Simulation summary

compound & case & functional & remark & log10(R_Mo(110)/R_HfO$_{2}$) for uptake at 150 °C & log10(R_Mo(110)/R_HfO$_{2}$) for uptake at 250 °C & log10(R_Mo(110)/R_HfO$_{2}$) for uptake at 350 °C \\
\hline
bare Mo(110) versus amorphous HfO2 with 6.7 OH per nm² & initial uptake of tetrakis(dimethylamido)molybdenum with no inhibitor, precursor at 10 Pa & transition-state theory on optB88-vdW//r2SCAN+rVV10 (no better than guessing on published processes) & r2SCAN+rVV10 missed its lab check on sticking probabilities; first steps on ideal surfaces, not a film's selectivity; one patch of a glass that a learned potential made; this approach missed its lab check on selectivity; uptake on Mo(110) may be too high & 0.0 & 0.1 & 1.0 \\